With ωB97X-D3(BJ), we obtain for the gas-phase oxidative addition MoHCp(CO)2 + CH3CH2I → MoH(C2H5)CpI(CO)2 a Hirshfeld charge at the Mo center of the product of 0.38 e.